DFT results

formula	space group	system	theory	remark	result
NiAs-type PtBi	P63/mmc	r2SCAN structure	r2SCAN with spin–orbit coupling	-	product ρλ of resistivity and mean free path (constant mean free path, along a) 9.86 ×10⁻¹⁶ Ω m²; product ρλ of resistivity and mean free path (constant mean free path, along c) 13.7 ×10⁻¹⁶ Ω m²; product ρλ of resistivity and mean free path (constant mean free path, from the conductivity's mean over directions) 10.9 ×10⁻¹⁶ Ω m²
polar orthorhombic (Pca21) HfO2 with N on 6.25% of the anion sites and compensating vacancies on 3.12% of the O sites	-	stress-free, Hf32O58N4 cell	LDA	-	mean static permittivity (at fixed strain) 25.3; static permittivity along the long axis a (at fixed strain) 20.3; static permittivity along b (at fixed strain) 26.0; static permittivity along the polar axis c (at fixed strain) 29.8
β-Si3N4(0001) (NH2: 6.0 nm⁻², NH: 6.0 nm⁻²)	-	etch step (*N)SnF3 + H2O(g) → *NH + SnF3(OH)(g) (H2O breaking the last Sn-N back bond; once the site has reacted with 2 HF; Sn in place of the reacting Si atom; the site also has a dative bond to *NH; the site also has a dative bond to *NH2), 1.50 nm² surface cell	RPBE//r2SCAN+rVV10	not checked against measurements	adsorption energy before reaction (negative if bound) -0.22 eV; reaction energy (from the separated reactants to the separated products) -0.01 eV; reaction energy (from the separated reactants to the separated products, at the best site found) -0.10 eV; reaction energy (from the separated reactants to the adsorbed products, before desorption) -0.90 eV; desorption energy of the gaseous product 0.89 eV
clean TiN(100)	-	reaction [C2H3O2]* + Mo(cht)(CO)3 → [C2H3O2]Mo(cht)(CO)2* + CO (Mo(cht)(CO)3 = tricarbonyl(cycloheptatriene)molybdenum) at a full inhibitor layer of acetic acid (bound by AcOH → C2H3O2* + ½ H2; 5.6 per nm²), less one molecule per cell,, at a gas pressure of 10 Pa, in a 1.78 nm² simulation cell	transition-state theory on optB88-vdW//r2SCAN+rVV10	not checked against measurements; a spectator ligand has slipped on or left its metal; an unconfirmed saddle; with estimated vibrations	log10 of the net rate per site in s⁻¹, ignoring competing reactions (150 °C) -18.3; log10 of the net rate per site in s⁻¹, ignoring competing reactions (250 °C) -15.4; log10 of the net rate per site in s⁻¹, ignoring competing reactions (350 °C) -13.4
F interstitial in amorphous In-Ga-Zn-O (In:Ga:Zn = 2:3:1)	-	site where it relaxes to a fluoride ion in the -1 charge state, F coordinated to Ga (1.98 Å) and In (2.19 Å), Fermi level at the CBM, relative to ½F2	HISS	a learned potential made the glass; not checked against measurements; one site in one model	formation energy (charge -1) -3.89 eV
surface step CoCl* + H* → Co* + HCl* on the Co(0001) surface	-	-	optB88-vdW//rev-vdW-DF2	the same calculation in rev-vdW-DF2 missed its lab check; probably too high; no saddle, and the path may rise further	energy of the proposed path's top above the separately adsorbed reactants 1.88 eV
gas-phase ion-pair formation e⁻ + Ru(dmae) → Ru⁻ + dmae⁺ (rearranged) + e⁻	-	dmae: 2-dimethylaminoethoxo	r2SCAN-D4//ωB97X-D3(BJ)	not checked against measurements; a ground state's spin is unsure; an atom's spin-orbit lowering may be too small	thermochemical threshold energy at 0 K 7.45 eV
tungsten disilicide	I4/mmm	H atoms dispersed at random in the lattice interstices, 12.2 defects per 100 lattice sites, static lattice, directionally averaged	PBEsol + Kubo-Greenwood	not checked against measurements; the host has few or slow carriers, so it may be off severalfold	residual resistivity 12.9 μΩ cm; residual resistivity per defect concentration 1.1 μΩ cm per % of sites
diamond cubic silicon	-	Ti_{i}, lowest-energy structure taken separately for each charge	DD-r2SCAN	-	relaxation volume (charge 0) 5.8 Å³; slope of the formation energy with tensile biaxial strain in the (001) plane (charge 0) -46 meV/%; slope of the formation energy with tensile strain under uniaxial stress along [110] (charge 0, minimum over orientations) -23 meV/%; slope of the formation energy with tensile strain under uniaxial stress along [110] (charge 0, maximum over orientations) -20 meV/%
gallium phosphide	P63mc	(11-20) inversion domain boundary with the IDB* structure	r2SCAN	not checked against measurements	fault energy 297 mJ/m²
an extra Sb atom in organosilicate glass (SiCOH) with CH2 as a quarter of its bridges	-	charge 0, mean over cells' lowest sites	r2SCAN	not checked against measurements; the glass is a bond-switching model	solution energy (against bulk Sb) 2.01 eV; solution energy (against a free Sb atom) -0.53 eV
In-doped wurtzite GaN with In on 4.17% of cation sites	-	stress-free, Ga46In2N48 SQS supercell, one configuration, monodomain	r2SCAN+rVV10	not checked against measurements	piezoelectric constant e33 0.82 C/m²; piezoelectric constant e31 -0.45 C/m²; piezoelectric constant e15 -0.32 C/m²; piezoelectric constant e31,f of a clamped film -0.66 C/m²
zirconium dioxide	P42/nmc	tetragonal structure, in shear on (010) along [100], other stresses relaxed	r2SCAN	-	lowest phonon frequency (over a small supercell's wavevectors without the translations, negative if imaginary, at 7% shear strain) 2.15 THz
gas-phase reaction SiMe(OMe)3 → SiHMe(OMe)2 + HCHO	-	-	CCSD(T)//PBE0-D3(BJ)	not checked against measurements	reaction enthalpy at 298 K 203.8 kJ/mol
bare amorphous InGaZnO4	-	etch step *GaBr + *O + HBr(g) → *GaBr-Br + *O-H (HBr splitting its H-Br bond; once the site has reacted with 1 HBr), at a site with one Ga that starts bonded to O at 1.83, O at 1.86, O at 1.87 and Br at 2.28 Å, 1.16 nm² cell	RPBE//r2SCAN+rVV10	not checked against measurements; one patch of a glass that a learned potential made	adsorption energy before reaction (negative if bound) -0.33 eV
N in place of one Ru atom in the top plane of the Ru(10-10) surface	-	N relaxes off the site	rev-vdW-DF2	this method missed its lab check on pure metals; metastable, as the impurity lies lower away from the site	substitution energy (N taken from gaseous NH3 minus 3/2 H2, Ru returned to solid Ru) 1.51 eV; segregation energy (from the like site 4.6 Å deep, negative if this site is favored) -2.54 eV
the reaction Al(N(CH3)2)2* → Al(N(CH3)2)* + N(CH3)2* on Al/Sc-terminated Al3Sc(111)	-	-	harmonic transition-state theory on rev-vdW-DF2	this method missed its lab check on barriers	log10 of the forward rate constant in s⁻¹ (200 °C) 6.3; log10 of the forward rate constant in s⁻¹ (300 °C) 7.6; log10 of the forward rate constant in s⁻¹ (400 °C) 8.5; log10 of the backward rate constant in s⁻¹ (300 °C, per site at unit coverages) 10.2
the reaction CH3CCHCCH3* → CH3CCHCCH2* + H* on Al-terminated θ-CuAl2(001) precovered with 10.9 O per nm²	-	1.46 nm² cell	harmonic transition-state theory on r2SCAN+rVV10//rev-vdW-DF2	the same calculation in rev-vdW-DF2 missed its lab check on clean surfaces' barriers; the surface itself rearranges; the layer has a lower arrangement that the search missed; the barrier may be too high, as the path starts above the reactants' lowest state; the layer rearranges into a higher form than its reference, and a lower one may exist; may include a further rebuilding of the surface	log10 of the forward rate constant in s⁻¹ (200 °C) -4.7; log10 of the forward rate constant in s⁻¹ (300 °C) -1.7; log10 of the forward rate constant in s⁻¹ (400 °C) 0.4
single gas-phase pair of neutral Li and Mn atoms	-	lowest state identified, spin-unrestricted SCF	scalar-relativistic MP2	unlike r2SCAN's	net number of unpaired spins (1.1 Å apart) 4; net number of unpaired spins (2 Å apart) 6; net number of unpaired spins (2.2 Å apart) 6; net number of unpaired spins (2.4 Å apart) 6
one Ti atom on a substrate-free InSe single layer with an isolated Se vacancy in the uppermost Se plane	-	-	HSE06+rVV10 on r2SCAN+rVV10 geometries	the same calculation in r2SCAN+rVV10 missed its lab check; a lower state that displaces an atom of the sheet isn't counted	binding energy (at its deepest site, against the free atom, positive if bound) 3.95 eV; energy relative to an adatom on the pristine sheet (at its deepest site) -2.47 eV
amorphous-phase TiO2	-	one Ar atom, site of lowest insertion energy in one supercell, nearest atom of the unperturbed glass 2.5 Å from its center, tightest contact Ar–O 2.78 Å, thermal motion neglected	r2SCAN+rVV10	a learned potential made the glass	Bader charge of Ar -0.01 e; largest displacement of an atom of the glass 0.29 Å; strain energy of the glass 0.20 eV
monoclinic hafnia	P21/c	Ti_{Hf}, charge state 0	r2SCAN	such values missed their lab check, which had only other elements	initial-state Hf 4f binding-energy shift from the perfect crystal (one atom 3.2 Å from the defect's centre) 0.03 eV; initial-state Hf 4f binding-energy shift from the perfect crystal (mean over 3 atoms 3.4 Å from the defect's centre) -0.02 eV; initial-state Hf 4f binding-energy shift from the perfect crystal (mean over 2 atoms 3.5 Å from the defect's centre) -0.07 eV; initial-state Hf 4f binding-energy shift from the perfect crystal (one atom 3.6 Å from the defect's centre) -0.07 eV; initial-state Hf 4f binding-energy shift from the perfect crystal (one atom 3.8 Å from the defect's centre) 0.11 eV; initial-state Hf 4f binding-energy shift from the perfect crystal (one atom 3.9 Å from the defect's centre) 0.09 eV
O dangling bond (backed by one Si) near the interface of SiO2 on Si(001)	-	3.8 Å into the amorphous SiO2 from interface 1, total charge 0, reaction: O-H → bare O + H on a nearby anion	RPBE + transition-state theory with a kT/h prefactor	one path at one site in one model; a route with other bond changes is lower; not checked against measurements	log10 of the zero-point-corrected forward rate per second (at 125 °C) -16.7; log10 of the zero-point-corrected forward rate per second (at 400 °C) -4.4; log10 of the zero-point-corrected reverse rate per second (at 125 °C) 10.1; log10 of the zero-point-corrected reverse rate per second (at 400 °C) 11.5
a-In–Ga–Zn–O with cation ratio In:Ga:Zn = 3:1:2	-	O atom (bonded to 2 In and 1 Ga at 1.85 to 2.20 Å), defect-free, melt-quenched sample 1	HSE06 on r2SCAN geometries	such values missed their lab check; a learned potential made the glass	quadrupole coupling C_Q of ¹⁷O 4.54 MHz